Simulation summary

compound; space group; case; functional; remark; result
chalcopyrite-type CuPN2; -; Li atom occupying a Cu lattice site (Li_Cu); r²SCAN with HSE06 band edges; -; "transition level above valence band (+1/0) 0.09 eV; transition level below conduction band (+1/0) 3.20 eV"
ordered Hf0.5Zr0.5O2; Cmmm, #65; As atom occupying a Zr lattice site (As_Zr); r²SCAN with HSE06 band edges; -; "transition level above valence band (+1/-1) 2.69 eV; transition level below conduction band (+1/-1) 2.61 eV"
MgZn2Se3; Cc, #9; interstitial H atom (H_i); DD-RSH-CAM; -; "transition level above valence band (+1/-1) 2.11 eV; transition level below conduction band (+1/-1) 1.41 eV"
HgZn2S3; Fdd2; Al on Zn's site, site 8a at 0 0 1.0; DFT-HSE06; -; "transition level above valence band (+1/0) 2.09 eV; transition level below conduction band (+1/0) 0.02 eV"
ordered ZnSe0.2S0.8; I-4m2, #119; S-on-Zn antisite defect (S_Zn), Wyck. 4e, frac. coords [0, 0, 0.2]; r²SCAN with HSE06 band edges; -; "transition level above valence band (+2/+1) 0.11 eV; transition level below conduction band (+2/+1) 2.94 eV; transition level above valence band (+1/0) 0.64 eV; transition level below conduction band (+1/0) 2.41 eV; transition level above valence band (0/-1) 1.93 eV; transition level below conduction band (0/-1) 1.11 eV"
HgP2; Pna2_1, #33; P monovacancy (V_P), 4a site at (0.01, 0.73, 0.15); DFT-HSE06; further charges may be stable; "transition level above valence band (+1/0) 0.71 eV; transition level below conduction band (+1/0) 1.21 eV; transition level above valence band (0/-1) 0.87 eV; transition level below conduction band (0/-1) 1.05 eV"
CsGaSe3; P2_1/c, #14; As atom occupying a Se lattice site (As_Se), Wyck. 4e, frac. coords [0.05, 0.68, 0.86]; DFT-HSE06; -; "transition level above valence band (+1/0) 0.89 eV; transition level below conduction band (+1/0) 1.84 eV; transition level above valence band (0/-1) 0.95 eV; transition level below conduction band (0/-1) 1.78 eV"
BaCuSF; P4/nmm; Pm on Cu's site; DD-RSH-CAM; 4f levels left out; "transition level above valence band (-1/-2) 3.26 eV; transition level below conduction band (-1/-2) 0.48 eV"
tetragonal strontium magnesium molybdate; -; Li atom occupying a Sr lattice site (Li_Sr); r²SCAN with HSE06 band edges; further charges may be stable; "transition level above valence band (+1/-1) 0.86 eV; transition level below conduction band (+1/-1) 2.68 eV"
ordered Mg0.75Zn0.25Se; P-43m, #215; Se-on-Zn antisite defect (Se_Zn); DFT-HSE06; -; "transition level above valence band (+2/+1) 0.41 eV; transition level below conduction band (+2/+1) 2.84 eV; transition level above valence band (+1/0) 0.82 eV; transition level below conduction band (+1/0) 2.43 eV; transition level above valence band (0/-1) 2.30 eV; transition level below conduction band (0/-1) 0.95 eV"
strontium lanthanum gallate; I4mm, #107; Li atom occupying a Sr lattice site (Li_Sr); DFT-HSE06; -; "transition level above valence band (+1/0) 0.69 eV; transition level below conduction band (+1/0) 4.10 eV; transition level above valence band (0/-1) 0.92 eV; transition level below conduction band (0/-1) 3.86 eV"
Ru2Si3; Pbcn; In on Si's site, site 8d at 0.13 0.4 0.4; DD-RSH-CAM; -; "transition level above valence band (0/-1) 0.00 eV; transition level below conduction band (0/-1) 0.87 eV"